{"formula": "monoclinic MnLaN₂", "sg": "C2, no. 5", "xc": "r²SCAN", "largest magnetic moment from the spin density integrated over an atomic sphere [μ_B]": 3.07}
{"formula": "monoclinic RuMnP", "sg": "Pm, no. 6", "xc": "r²SCAN", "largest magnetic moment from the spin density integrated over an atomic sphere [μ_B]": 3.08}